ordered Sc0.5Al0.5N (Pmc21), valence-band holes | HSE06+SOC | thermopower S with 1e+18 carriers/cm³ at 900 K: 772 μV/K | thermopower S with 1e+19 carriers/cm³ at 900 K: 574 μV/K | thermopower S with 1e+20 carriers/cm³ at 900 K: 377 μV/K | thermopower S with 1e+21 carriers/cm³ at 900 K: 187 μV/K
Ca2BiInO6 (calcium bismuth indium oxide) (P21/c) | DFT-r2SCAN | mean vibrational wavenumber of the Ca sublattice: 209 1/cm | mean vibrational wavenumber of the Bi sublattice: 162 1/cm | mean vibrational wavenumber of the In sublattice: 175 1/cm | mean vibrational wavenumber of the O sublattice: 384 1/cm
Cu4Mo5O17 (P-1) | DFT-r2SCAN | formation energy from the elements: -1.72 eV per atom
CuZn2AlS4 (I-42m), electrons | r2SCAN+SOC | (PF/τ)_max (600 K, abs(S) ≥ 100 μV/K): 5.2 ×10¹⁰ W/(m K² s) | (PF/τ)_max (900 K, abs(S) ≥ 100 μV/K): 12 ×10¹⁰ W/(m K² s)
Sr3C3Te (P-6m2) | DFT-r2SCAN (remark: signs depend on the cell's orientation) | second-order NLO tensor element d22: -10.5 pm/V
LiFe2F6 (P42nm), at 300 K | r2SCAN+U | frequency at which the normalised accumulated lattice thermal conductivity reaches 50%: 70 1/cm | frequency at which the normalised accumulated lattice thermal conductivity reaches 90%: 171 1/cm
MnCoRhGa intermetallic (F-43m) | DFT-r2SCAN | vibrational Helmholtz free energy at 50 K: 35 meV atom⁻¹ | vibrational Helmholtz free energy at 100 K: 32 meV atom⁻¹ | vibrational Helmholtz free energy at 200 K: 17 meV atom⁻¹ | vibrational Helmholtz free energy at 298 K: -9 meV atom⁻¹ | vibrational Helmholtz free energy at 600 K: -131 meV atom⁻¹ | vibrational Helmholtz free energy at 1000 K: -352 meV atom⁻¹
BaTiSi3O9 (P-6c2) | DFT-r2SCAN | nearest-neighbour bond length d(Si–O): 1.61 Å | nearest-neighbour bond length d(Ti–O): 1.95 Å | nearest-neighbour bond length d(Ba–O): 2.77 Å
KCr3S5 (potassium chromium sulfide) (C2/m) | DFT-r2SCAN | average on-site IFC (K): 29 N/m | average on-site IFC (Cr): 185 N/m | average on-site IFC (S): 142 N/m
InGaCrF6 (indium gallium chromium fluoride) (C2) | r2SCAN+U and HSE06 | longitudinal piezoelectric e constant maximised over direction: 0.27 C/m² | max. longitudinal piezo coefficient d: 7.9 pC/N | largest shear component of the piezoelectric strain tensor: 14.6 pC/N | magnitude of the hydrostatic piezoelectric coefficient dh: 8.3 pC/N | longitudinal piezoelectric g constant maximised over direction: 91.7 mV m/N | maximum k_t²: 1.8 %
Ti3O5 (titanium oxide) (P2/c) | r2SCAN+U (remark: without LO-TO splitting) | highest Γ-point phonon frequency: 792 1/cm
Y2Mo4O15 (P21/c), holes | HSE06+SOC (remark: The holes are so heavy that they may hop rather than move in bands, which the calculation assumes) | thermopower S with 1e+18 carriers/cm³ at 600 K: 798 μV/K | thermopower S with 1e+19 carriers/cm³ at 600 K: 600 μV/K | thermopower S with 1e+20 carriers/cm³ at 600 K: 402 μV/K | thermopower S with 1e+21 carriers/cm³ at 600 K: 204 μV/K